With DFT-PBEsol, we obtain for In3Ga2As3Sb2 (Imm2, no. 44) a volume per atom of 28.3 Å3/atom.
Calculations on an isolated sheet of CrPO5 with r2SCAN+rVV10 yield a highest spin moment of any atom of 0.870 μ_B.
With hybrid DFT (HSE06), we obtain for the (0 0 1) facet of Sc2Ge (P4/nmm, no. 129) (film thickness 7.4 Å) a density of states within about 0.2 eV of the Fermi energy of 0.192 states/eV per atom.
Calculations on a neutral In antisite on the As site (In(As)) (site 2 of 2) in ordered In0.5Ga0.5As (C222, no. 21) (24-site supercell) with WC (remark: doubtful) yield a total spin magnetic moment of the cell of 0.144 μ_B and a highest spin moment of any atom of 0.040 μ_B.
Calculations on Ba3TaN3 (Cmcm, no. 63) with BLYP (remark: doubtful: it includes the strain energy of another functional's geometry) yield a formation energy from the elements of -1.18 eV/atom.
Calculations on Ca2AuGa (Fm-3m, no. 225) with N12 yield a density of states within about 0.4 eV of the Fermi energy of 0.597 states/eV per atom.
Calculations on the (11-20) surface of PdNiF6 (R-3) (7.4 Å film) with HISS yield a total magnetic moment per atom of 0.25 μB per atom.
Calculations on the neutral Pt vacancy (V(Pt)) (next to 6 Cu and 6 Pt) in Pt7Cu2 (P-31m, no. 162) (27-site supercell) with DFT-PBEsol yield a density of states within about 0.4 eV of the Fermi energy of 1.103 states/eV per atom.
With hybrid DFT (HSE06), we obtain for the (0001) facet of Cu2Ni3Ge2 (R-3m, no. 166) (film thickness 12.3 Å) (remark: doubtful: it includes the strain energy of another functional's geometry) a surface energy γ of 1.06 J/m^2.
With DFT-PBEsol, we obtain for the neutral O vacancy (V(O)) (site 4 of 6) in Ba2La2Co4O11 (Pmmm, no. 47) (38-site supercell) a density of states within about 0.4 eV of the Fermi energy of 0.700 states/eV per atom, a degree of spin polarisation around EF of -55.47 %, a total spin magnetic moment of the cell of 13.29 μ_B and a highest spin moment of any atom of 1.993 μ_B.
Calculations on a neutral B interstitial in La2Pd4GaAs3 (P-4m2) (30-atom cell, from the pure elements) with DFT (r2SCAN) yield a ΔEf of 2.28 eV.
Calculations on MnCo2Ni (P4/mmm, no. 123) with BEEF-vdW yield a density of states within about 0.4 eV of the Fermi energy of 1.424 states/eV per atom, a degree of spin polarisation around EF of -24.08 % and a highest spin moment of any atom of 3.076 μ_B.
With r2SCAN+SOC, we obtain for the (11-20) surface of HfTiN2 (P63/mmc) (6.1 Å film) (remark: doubtful: it includes the strain energy of another functional's geometry) a surface energy γ of 2.71 J/m^2.
With DFT (r2SCAN), we obtain for Ta2NbW9 (Immm, no. 71) a density of states within about 0.4 eV of the Fermi energy of 0.393 states/eV per atom, an arithmetic mean of the Voigt and Reuss shear moduli of 125.9 GPa, an isotropic Young's modulus in the Voigt–Reuss–Hill (VRH) scheme of 329.6 GPa, a Voigt-Reuss-Hill Poisson ratio ν_VRH of 0.309, a polycrystalline longitudinal elastic wave velocity vl of 5.046 km/s and a polycrystalline shear wave velocity of 2.652 km/s.
With MGGAC, we obtain for the (1 1 0) facet of Y3Au2Zn (P4/mmm, no. 123) (film thickness 10.1 Å) a density of states within about 0.2 eV of the Fermi energy of 0.750 states/eV per atom.
With DFT-PBEsol, we obtain for substitutional Hf on the Ta site (Hf(Ta)) in Ti3TaIn2 (P4/mmm, no. 123) (site fraction 1/4) an energy of substitution of 0.42 eV.
With DFT-PBEsol, we obtain for a neutral Rh interstitial in YRh2As2 (P4/nmm) (30-atom cell, from the pure elements) a ΔEf of 1.92 eV.
Calculations on the (11-20) facet of Mg2Cd3S4Se (R3m, no. 160) (film thickness 6.2 Å) with hybrid DFT (HSE06) yield a surface energy γ of 0.47 J/m^2.
Calculations on arsenopyrite-type FeAsSe with DFT (r2SCAN) yield a volume per atom of 15.8 Å3/atom.
Calculations on ordered Cs0.25K0.75Au (Im-3m, no. 229) with PET-OMAD-S+D3(BJ) (machine-learned potential) yield a polycrystalline shear wave velocity of 1.195 km/s and a Debye temperature ΘD from the average sound velocity of 130.7 K.
With DFT (r2SCAN), we obtain for the neutral As vacancy (V(As)) (next to 4 Ga) in Ga7AlAs2Sb6 (Cm, no. 8) (32-site supercell) an average outward displacement of the defect's nearest neighbors of -0.180 angstrom and a maximum host-atom displacement of 0.716 angstrom.
Calculations on the (0 0 1) facet of pseudobrookite Sc2TiO5 (film thickness 10.0 Å) with SOGGA yield an E_vac − E_VBM of 7.30 eV.
With r2SCAN+D3(BJ), we obtain for TaNb5C3Se6 (Cm, no. 8) a volume per atom of 17.3 Å3/atom.
With MACE-MPA-0 (machine-learned potential), we obtain for the neutral Ga vacancy (V(Ga)) in BaAu2Ga2 (I4/mmm, no. 139) (vs. pure elements, 25 atoms/cell) a ΔEf of 0.76 eV.
Calculations on the (11-20) surface of LaPtAs (P-6m2) (6.5 Å film) with DFT-PBEsol yield a density of states within about 0.2 eV of the Fermi energy of 0.446 states/eV per atom.
With DFT (r2SCAN), we obtain for a neutral Fe antisite on the Sn site (Fe(Sn)) in FePd9Sn2 (P4/mmm, no. 123) (24-site supercell) a density of states within about 0.4 eV of the Fermi energy of 0.610 states/eV per atom, a degree of spin polarisation around EF of -23.35 %, a total spin magnetic moment of the cell of 13.89 μ_B and a highest spin moment of any atom of 3.660 μ_B.
With r2SCAN+D3(BJ), we obtain for Y4O2I3Br (Cm) a formation energy referenced to the C2/m phases of Y2OBr2 and Y2OI2 of 1.587 meV/atom.
With PBEsol+D3(BJ), we obtain for an isolated sheet of TeP2O6F2 (P-3, no. 147) (1L) an E_vac − E_CBM of 3.25 eV.
With r2SCAN+SOC, we obtain for the (11-20) facet of Ti6Ta2Mo (P-3, no. 147) (film thickness 7.8 Å) a WF of 3.62 eV.
Calculations on the (1 1 0) facet of FeBi2F8 (C2/m, no. 12) (film thickness 11.5 Å) with hybrid DFT (HSE06) yield a calculated energy band gap of 3.33 eV.
Calculations on the (1 0 0) facet of BaAuNiSn2 (P4/nmm, no. 129) (film thickness 4.7 Å) with r2SCAN+rVV10 yield a WF of 2.89 eV.
Calculations on substitutional Y on the Ca site (Y(Ca)) in Ca2MgPd3Sb4 (P-4m2, no. 115) (site fraction 1/8) with SG4 (remark: doubtful: it includes the strain energy of another functional's geometry) yield an energy of substitution of -0.21 eV.